Computed values

amorphous InGaZnO$_4$ with a low mass density of 5.53 g cm⁻³, Ga atom (bonded to 4 O at 1.83 to 1.88 Å), sample 4, generated by quenching, no defect introduced / r²SCAN (remark: such values missed their lab check; a learned potential made the glass) / NQCC C_Q for Ga-71 10.1 MHz / quadrupolar asymmetry parameter η$_Q$ 0.23